Calculated properties

A surface O atom (bonded to Si, and to Al of the adsorbate; 0.5 Å below the adsorbate-free surface's top heavy atom; one of 2 alike) beside the adsorbed product of the step O-H* + O-AlMe(OiPr)* → (O)2Al(OiPr)* + CH4 (earlier: AlMe2(OiPr) monomer binds at O-H and loses Me as CH4) on OH-terminated amorphous SiO₂ (4.1 OH nm⁻²) (surface coverage 0.69 nm⁻²) was studied in r²SCAN on r²SCAN+rVV10 geometries (remark: one small patch, and a learned potential made the glass; the surface is metastable, as it has a lower form; the product may have lower forms), where its ground-state q_Bader(O) equals -1.59 e, its Bader atomic charge q(O) in the core-hole final state, hole charge counted equals -0.86 e and its max–min spread in initial-state O 1s chemical shifts among like atoms equals 0.08 eV.